Calculations on a Ga atom (bonded to 4 O; 3.24 Å from the defect) at interstitial H (charge -1; as H on metal; nearest metals Ga at 1.6 Å, Zn at 1.9 Å, Ga at 3.0 Å, Ga at 3.2 Å and Ga at 3.2 Å) in Ga-Zn-O in the amorphous phase (Ga:Zn at. ratio 5:1) with HSE06 on r2SCAN geometries (remark: such values missed their lab check; a learned potential made the glass; usually not the lowest form at this charge) yield a quadrupole coupling C_Q of ⁷¹Ga of 12.3 MHz.